Calculated properties

We ran mBJ on CdKP (No. 129) and found that its average electron effective mass is 0.33 m0.

We ran DFT-PBE on AlB₂N₂P (No. 119) (under biaxial strain of +2.4% in the (001) plane) and found that its average electron effective mass is 0.38 m0.

When GaBAs₂ (No. 115) is calculated with DFT-PBEsol, the average electron effective mass is 0.24 m0.

When AlBPSb (P3m1) is calculated with DFT (LDA), the average electron effective mass is 0.26 m0.

When MgZnO2 (P3m1) (+1.5% uniaxial strain along [0001]) is calculated with PBEsol+D3, the average electron effective mass is 0.25 m0.

We ran DFT (LDA) on ordered Sc₀.₅In₀.₅N (No. 123) (remark: doubtful) and found that its average electron effective mass is 0.23 m0.

We ran DFT-PBE on alpha-alane (AlH₃) and found that its average electron effective mass is 0.30 m0.

When PtZrGe (No. 216) is calculated with DFT-PBEsol, the average electron effective mass is 1.12 m0.

We ran PW91 on O3-ScNaO₂ (under biaxial strain of +2% in the (0001) plane) and found that its average electron effective mass is 1.30 m0.

We ran optB88-vdW on chalcopyrite GaLiTe₂ (under 0.5 GPa pressure) (remark: doubtful) and found that its average electron effective mass is 0.20 m0.

When AlBaSiH (No. 156) is calculated with rev-vdW-DF2, the average electron effective mass is 0.30 m0.

When rock salt MgSe (No. 225) (under uniaxial strain of +3% in the [110] direction) is calculated with RPBE+D3+SOC, the average electron effective mass is 0.30 m0.

We ran DFT-PBEsol on antifluorite Rb₂Se and found that its average electron effective mass is 0.31 m0.

When MgGeN₂ (No. 156) ((0001) plane strained biaxially by +3%, remaining dimensions unchanged) is calculated with DFT (r2SCAN) (remark: doubtful: the gap is so narrow that the bands may be inverted), the average electron effective mass is 0.09 m0.

When cubic ZnS ((001) plane strained biaxially by +1.6%, remaining dimensions unchanged) is calculated with rev-vdW-DF2, the average electron effective mass is 0.16 m0. Measurements on unstrained ZnS (zincblende, F-43m) find an electron mass of 0.34 m_e (average mass at zone centre).

When ordered Ga₀.₅Al₀.₅P (No. 115) is calculated with DFT (LDA) (remark: doubtful), the average electron effective mass is 0.43 m0.

When HP3-SiS₂ (keeping the GeS₂ lattice) is calculated with DFT-PBEsol, the average electron effective mass is 0.55 m0.

When wurtzite CdSe (No. 186) (under 4 GPa pressure) is calculated with DFT-PBEsol, the average electron effective mass is 0.06 m0. In experiments on CdSe (P63mc) at ambient pressure, the electron mass is 0.13 m_e (at Γ).

When M'-TaYO₄ (No. 13) is calculated with AM05, the average electron effective mass is 1.63 m0.

We ran revPBE on rock salt BaS (under biaxial strain of -1.5% in the (111) plane) and found that its average electron effective mass is 0.45 m0.

When zinc blende AlP ((001) plane strained biaxially by +1%, remaining dimensions unchanged) is calculated with DFT (r2SCAN) (remark: doubtful: the result may have an error that comes from the set-up or the analysis), the average electron effective mass is 0.34 m0.

When antifluorite K2Se (Fm-3m) is calculated with AM05, the average electron effective mass is 0.33 m0.

When LuYO3 (P3m1) is calculated with DFT-PBE, the average electron effective mass is 0.46 m0.

When GaYN₂ (No. 115) is calculated with DFT-PBE, the average electron effective mass is 0.22 m0.

We ran DFT-PBE on rhombohedral Al₄C₃ (under 15 GPa pressure) and found that its average electron effective mass is 0.34 m0.

When Cd4TeS3 (Cm) is calculated with PBE+D3, the average electron effective mass is 0.10 m0.

When BaCuSF (P4/nmm) is calculated with LDA (VWN), the average electron effective mass is 0.49 m0.

When anatase (TiO₂) ((001) plane strained biaxially by +2%, remaining dimensions unchanged) is calculated with DFT-PBE, the average electron effective mass is 0.64 m0. When unstrained TiO2 (anatase, I41/amd) is measured, the electron mass is 1 m_e (smallest effective mass, slightly oxygen-deficient).

We ran rSCAN on Li₂CN₂ (No. 139) and found that its average electron effective mass is 0.73 m0.

When rock salt CaS (No. 225) (under 4 GPa pressure) is calculated with DFT-PBEsol, the average electron effective mass is 0.38 m0.

We ran DFT-PBEsol on antifluorite Li2Te (Fm-3m) (+1.2% uniaxial strain along [111]) and found that its average electron effective mass is 0.35 m0.

When β-SiC ((001) plane strained biaxially by -3.6%, remaining dimensions unchanged) is calculated with revTPSS, the average electron effective mass is 0.27 m0. When unstrained SiC (zincblende, F-43m) is measured, the electron mass is 0.31 m_e.